Simulation summary

* Cs2ZrCl4Br2 (C2/m), (001) surface, 12.2 Å film: DFT-PBEsol ionization energy 6.50 eV
* Na2 Pd1 Se2 (Cmc2_1), (100) facet, 3.7 Å film: optB88-vdW ionization energy 4.22 eV
* tetragonal CsAuBr3 perovskite (I4/mmm), (100) surface, 15.3 Å film: WC ionization energy 6.26 eV
* Na2 P1 S4 Tl1 (I-42m), (100) facet, 14.1 Å film: SOGGA ionization energy 5.63 eV
* K2CdSnS4 (C2), (100) surface, 7.1 Å film: hybrid DFT (HSE06) ionization energy 6.23 eV
* Br1 H1 K2 O1 (P2_1/m), (100) facet, 19.0 Å film: SCAN ionization energy 4.69 eV
* Mg3SSe2 (Immm), (010) surface, 10.7 Å film: r2SCAN+D4 ionization energy 5.43 eV
* Na2 Se3 Zr1 (C2/m), (010) facet, 17.9 Å film: DFT (r2SCAN) ionization energy 5.91 eV